Hf-site-substituted SrHfO3 in the perovskite structure (1 C per 8 f.u.) (stress-free, space group P1, pseudocubic axes a ≤ b ≤ c) was studied in r2SCAN+rVV10 (remark: this method missed its lab check), where its polar soft-mode frequency ω_SM along a equals 249 1/cm, its soft-mode frequency along the b axis equals 231 1/cm, its soft phonon frequency for polarization along c equals 202 1/cm, its soft-mode fraction of the ionic dielectric tensor component ε_ion,aa equals 0.17, its soft-mode dielectric strength normalised to the sum over all polar phonons (E ∥ b) equals 0.14 and its fraction of the c-axis ionic permittivity due to the soft mode equals 0.08.
The band of the Hf-Cl stretch of Cl bonded to Hf (mixed with the Zn-S stretch of SH bonded to Hf and Zn; one mode per cell) at the reacting site after the step S-H* + HfCl4 → S-HfCl3* + HCl on ZB ZnS(110) at a coverage of 1 H2S per top-layer Zn (2/3 as H2S*, 1/3 as SH* + H*) (1.2 nm² cell) was studied in r2SCAN+rVV10 (remark: the product may have lower forms), where its mean bond length ⟨r⟩ of the stretching bonds equals 2.384 Å, its interatomic force constant along the bond axis, from the Cartesian Hessian equals 9.3 eV/Å² and its contrib. of named motion to band equals 62 %.
A Zn atom (bonded to 5 O at 1.98 to 2.49 Å) in amorphous In-Ga-Zn-O (In:Ga:Zn = 2:1:2) (defect-free, quenched sample 6) was studied in HSE06 on r2SCAN geometries (remark: such values missed their lab check; a learned potential made the glass), where its C_Q (e²qQ/h) of ⁶⁷Zn equals 25.9 MHz.
Within r²SCAN, an O atom (neighbours Zn at 1.89 Å (which has 4 O), Zn at 1.96 Å (3 O), Zn at 1.99 Å (4 O), In at 2.44 Å (6 O); 3.7 Å from the defect) at an O vacancy holding one H (charge 0; as H on metal; the missing O was bonded to 1 In and 3 Zn; nearest metals Zn at 2.0 Å, Zn at 2.3 Å, Zn at 2.3 Å, In at 2.4 Å and Zn at 2.7 Å) in amorphous indium zinc oxide with an atomic In:Zn ratio of 1:2 (remark: a learned potential made the glass; it may ionize in a larger cell; this form is never the stable one in HSE06) is found to have a s contribution to the local spin moment in the PAW sphere of 0.008 electrons and a p-electron spin moment of the atom within its PAW sphere of 0.073 electrons.
Within RPBE on r2SCAN+rVV10 geometries, a slab of hexagonal wurtzite ZnO(0001) in contact on both sides with the N-terminated surface of short-circuited MoN(0001) electrodes (8 cation planes thick, NiAs-type MoN strained to fit the film, abrupt single-domain model) (remark: the same calculation in r2SCAN+rVV10 missed its lab check; an electrode reconstructed; carriers spilled into the film in r2SCAN+rVV10, so barriers and fields reflect a pinned band edge, not the interface; includes any change in the interface's bonding) is found to have an n-type Schottky barrier for P away from the electrode relative to P toward it of 0.49 eV.
Within r²SCAN, an O atom (bonded to 2 In and 2 Zn; 2.65 Å from the defect) at an O vacancy holding two H (charge +2; as one H on metal and a hydroxyl; the missing O was bonded to 3 In and 1 Zn; nearest metals In at 2.1 Å, In at 2.2 Å, Zn at 2.7 Å, In at 2.7 Å and Zn at 2.9 Å) in amorphous In-Ga-Zn-O (In:Ga:Zn = 3:1:1) (remark: such values missed their lab check; a learned potential made the glass) is found to have a nuclear quadrupole coupling constant C_Q of ¹⁷O of -2.18 MHz and an asymmetry parameter of the nuclear quadrupole interaction of 0.81.
Within optB88-vdW//rev-vdW-DF2, SiH3CH3 adsorbed on Si-terminated IrSi(011) (axes b < a < c) precovered with 4.4 PF3 per nm² (1.57 nm² cell) (remark: the same calculation in rev-vdW-DF2 missed its lab check on clean surfaces) is found to have a chemisorption or physisorption energy (negative if bound) of -0.39 eV.
Within HSE06, a Bi-vacancy complex (Bi_Ge–V_Ge) in alpha-Ge (at the measured lattice, charge -2, spin 1/2, about Cs symmetry, nucleus: Ge with 4 Ge at 2.45 to 2.48 Å, 4.26 Å from the atom with the most spin, mean of 2 alike) (remark: probably depends on the cell's size; sensitive to the k-mesh; the isotropic part lacks core polarization) is found to have a germanium-73 hyperfine tensor eigenvalue closest to zero of -4.85 MHz, a principal HFCC A(⁷³Ge), intermediate in magnitude of -5.09 MHz and a principal ⁷³Ge HFCC of greatest magnitude of -11.0 MHz.
The complex formed by substitutional Mg on the Si site and substitutional vanadium on the Si site in 4H-SiC [No. 186] (4H polytype, charge -2, spin 1/2, on the quasi-cubic site of Si and the quasi-cubic site of Si, about C1 symmetry, nucleus: Si with 4 C at 1.82 to 1.90 Å, 3.05 Å from the atom with the most spin) was studied in HSE06, where its integrated spin magnetization in the atom's Voronoi volume equals 0.004 electrons, its atomic s spin population ρ_s (PAW sphere) equals 0.003 electrons, its atomic p spin population ρ_p (PAW sphere) equals 0.004 electrons and its d-orbital spin population in the atom's PAW sphere equals -0.001 electrons.
the reaction CH2CCH(CH2)O* → CH2CH(O)CCH* + H* on Rh(100) was studied in RPBE//rev-vdW-DF2 (remark: not checked against measurements), where its reaction energy at infinite separation of the adsorbed species equals -0.30 eV.
Within r2SCAN ΔSCF on r2SCAN+rVV10 geometries, a C atom (bonded to H and 2 C, and to Ti of the surface; C-C 1.36 to 1.48 Å, C-surface Ti 2.74 Å; one of 2 alike) of intact adsorbed pyridine on clean TiN(100) (coverage 0.86 per nm²) (remark: not checked against measurements) is found to have a core-level C 1s binding-energy shift (relative to C bonded to H and 2 C in gaseous pyridine, the lower in binding energy of 2 such, after adding the adsorbate-free surface's work function) of -3.53 eV, an initial-state part of the C 1s shift (relative to C bonded to H and 2 C in gaseous pyridine, the lower in binding energy of 2 such, after adding the adsorbate-free surface's work function) of -0.79 eV and a final-state (screening) part of the C 1s shift (relative to C bonded to H and 2 C in gaseous pyridine, the lower in binding energy of 2 such, after adding the adsorbate-free surface's work function) of -2.74 eV.
Random substitution of copper by molybdenum in Cu [No. 225] (12.0 per 100 lattice sites, begun with parallel moments) was studied in PBEsol (remark: relaxed without spin), where its root-mean-square displacement of atoms from their ideal lattice positions equals 0.09 Å and its maximum principal strain of any cell against the equal-volume ideal crystal, uncertainty up to 2 percentage points equals 0.6 %.
A C atom (in a molecule with no bond to the surface; bonded to O and 2 C; one of 6 alike) of intact adsorbed Ir(acac)3 on hydroxylated α-Al2O3(0001) surface with 15.3 bridging OH groups per nm² (coverage 0.73 per nm²) was studied in PBEsol ΔSCF on r2SCAN+rVV10 geometries (remark: not checked against measurements), where its core-level C 1s binding-energy shift (relative to C bonded to O and 2 C in gaseous Ir(acac)3) equals -0.51 eV.
Within BEEF-vdW on rev-vdW-DF2 geometries, an ordered monolayer of the phosphonic acid C8H19O3P (R-PO(OH)2 → RPO3H* + H*, R = octyl, H* on a surface anion) on clean RuO2(110) surface (2.55 molecules per nm², 1 per cell) (remark: this kind of calculation missed its lab check; r2SCAN+rVV10's magnetism here may be an artefact; such changes were mostly too negative; without spin, though the layer may be magnetic) is found to have a WF shift vs. uncoated substrate of -0.62 eV.
The recoil ejection of Cl from the surface of clean Mo(110) surface after addition of 10.7 Cl/nm² (kick along the outward normal to the Cl atom, which has 1 Cl-Mo bond to the surface and is outermost, 0.84 nm² cell at 0 K, one trajectory after a recoil of 3.488 eV) was studied in r2SCAN molecular dynamics, where its potential energy gained by the system at time 13.78 fs equals 0.67 eV, its potential energy gained by the system at time 25.92 fs equals 1.31 eV, its potential energy gained by the system at time 43 fs equals 1.91 eV, its potential energy gained by the system at time 63.5 fs equals 2.30 eV, its potential energy gained by the system at time 83.49 fs equals 2.50 eV and its potential energy gained by the system at time 110.01 fs equals 2.61 eV.
The etch step *GaCl + Cl2(g) → *GaCl-Cl + Cl (on 1 N), where Cl is shared with Ga (Cl2 splitting its Cl-Cl bond; once the site has reacted with 1 Cl2) on clean GaN(10-10) (0.99 nm² cell) was studied in r2SCAN+rVV10 (remark: the saddle covers only a later part of the step), where its Bader atomic charge of the reacting gallium atom in the transition-state structure equals 1.67 e and its Bader atomic charge of the reacting nitrogen atom in the transition-state structure equals -1.15 e.
A Ga atom (bonded to 4 O at 1.79 to 1.93 Å) in amorphous In-Ga-Zn-O (In:Ga:Zn = 3:2:1) (defect-free, quenched sample 4) was studied in HSE06 on r2SCAN geometries (remark: such values missed their lab check; a learned potential made the glass), where its C_Q(⁷¹Ga) equals 23.1 MHz.
initially bare monoclinic WO3(001), after adsorbing 1.8 HF per nm² (1.08 nm² cell) was studied in r2SCAN+rVV10 (remark: from a provisional projection), where its mean H-O ICOHP for added H bonded to 1 O equals -9.16 eV and its avg. H-O bond order from ICOBI, added H on 1 O equals 0.74.
Within r2SCAN+rVV10 on r2SCAN geometries, Au interstitial in a-Si2N2O (charge -1, Fermi level at mid-gap, mean over cells' lowest sites) (remark: not checked against measurements; a learned potential made the glass) is found to have an incorporation energy with respect to bulk Au of 1.55 eV and a solution energy referenced to the isolated Au atom of -2.27 eV.
The band of the Si-O stretch of O bonded to three Ru and Si (mixed with the symmetric Ru-O stretch of O bonded to three Ru and Si; one mode per cell) at the reacting site after the step SiMe3(NMe2) → SiMe3* + NMe2* on Ru(0001), with a quarter layer of O in hcp hollows (2×2) (1.0 nm² cell) was studied in r2SCAN+rVV10 (remark: not checked against measurements; the product may have lower forms), where its per-cell infrared absorption intensity for light polarized normal to the surface equals 39 km/mol.
polar orthorhombic (Pca21) HfO2 with Y on 12.5% of the cation sites and compensating vacancies on 3.12% of the O sites ((001) film at -2% biaxial strain, one quasi-random Hf28Y4O62 cell, lowest unconstrained path found for polarization reversal in 32 formula units) was studied in r2SCAN+rVV10, where its average volume per cation in the transition-state structure equals 32.88 Å3 and its calculated electronic band gap (at the transition state) equals 4.5 eV.
Si-N bond cleavage in Si(NH2)3-N(SiH3)2 (silicon nitride cluster model) by H2O2 in water, O-O bond of H2O2 retained (3 further explicit waters, etchant at 1 mol/L, associative path) was studied in r2SCAN-D4/SMD//B3LYP-D4 (remark: this method missed its lab check; no saddle was found, so a constrained structure stands in for it), where its ΔG(TS4) vs. separated reactants (Si–N cleavage, 25 °C) equals 36.6 kJ mol⁻¹.
An O atom (bonded to 3 Ga; 3.14 Å from the defect) at interstitial H (charge +1; as a hydroxyl; nearest metals Ga at 2.3 Å, Ga at 2.5 Å, Ga at 2.6 Å, Ga at 2.7 Å and Ga at 2.9 Å) in amorphous indium gallium oxide with an atomic In:Ga ratio of 1:5 was studied in HSE06 on r2SCAN geometries (remark: such values missed their lab check; a learned potential made the glass), where its nuclear quadrupole coupling constant C_Q of ¹⁷O equals 5.06 MHz.
Zn on Si's site near the interface of amorphous SiO2 on amorphous InGaZnO4 (model 2) (5.7 Å into the amorphous SiO2 from interface 2, at a site bonded to 4 O, Fermi level at the VBM of amorphous InGaZnO4, against hcp Zn and Si) was studied in HSE06 (remark: one site in one model; not converged with the cell's size; a hybrid's energy for a metal is a doubtful reference; not checked against measurements), where its E_f (q = 0) equals 8.58 eV.